Calculated properties

Calculations on OsB (osmium monoboride) [Immm] with HISS yield a density of states within about 0.2 eV of the Fermi level of 0.164 states/eV per atom and a mean Fermi velocity of 10.47 10⁵ m/s. With r2SCAN, we obtain for Ti2Nb4N3 [Cm] a density of states within about 0.2 eV of the Fermi level of 0.343 states/eV per atom. Calculations on NbWS2Te2 [P3m1] with LDA yield a density of states within about 0.2 eV of the Fermi level of 0.625 states/eV per atom. With HSE06, we obtain for TiCuZnSn [Pmmm] a density of states within about 0.2 eV of the Fermi level of 0.314 states/eV per atom, a mean Fermi velocity of 6.219 10⁵ m/s, a shear modulus (Hill average) of 64.06 GPa, a Young's modulus (Hill average) of 161.1 GPa, a Poisson's ratio (Hill average) of 0.257 and a longitudinal speed of sound in a polycrystal of 5.076 km/s.